Simulation summary

We ran DFT (r2SCAN) on rhombohedral Ca₂RhPt₃ in R3̄m and found that its elastic modulus c11 is 253 GPa, its elastic modulus c12 is 102 GPa, its elastic modulus c13 is 90.8 GPa, its elastic modulus c33 is 255 GPa, its elastic modulus c44 is 62.7 GPa and its elastic modulus c14 is 14.3 GPa.